DFT results

| Crystal | Space group | Case | Method | Remark | Result |
|---|---|---|---|---|---|
| RhNi3Al4 | P4/mmm | (110) surface, 10.2 Å film | GGA-PBEsol | - | surface energy γ 1.9 J/m^2 |
| PbSnPo$_2$(11-20) surface | R-3m, no. 166 | film 9.2 angstroms in thickness | r²SCAN | - | computed energy band gap 0.6 eV |
| Sc$_2$Rh$_4$Pt$_2$B | I4/mmm, no. 139 | point defect v$_\text{Pt}$ (q = 0), 36-atom supercell | HSE | - | N(E) within ~0.4 eV of E$_F$ 0.521 states/eV per atom |
| ZrSe$_2$ | R-3m, no. 166 | 2D slab, 4L | r2SCAN+D3(BJ) | doubtful | electron effective mass m* 0.39 m₀ |
| InBiS | - | point defect Se$_\text{S}$ in a sheet, 1 out of 12 | r²SCAN | - | energy of substitution 0.1 eV |
| NaRuBi$_2$O$_6$ | R3, no. 146 | point defect Na$_\text{i}$ (q = 0), 30-atom host supercell, chemical potentials taken from the elemental phases | optB88-vdW | doubtful: it includes the strain energy of another functional's geometry | formation enthalpy -0.3 eV |
| Cu$_2$BSe$_3$ | Cmc2$_1$, no. 36 | - | BEEF-vdW | - | N(E) within ~0.4 eV of E$_F$ 0.542 states/eV per atom |
| Sn$_2$SSe$_3$ | P-1, no. 2 | 2D slab, 2L | optB88-vdW | - | ionisation energy 6.3 eV |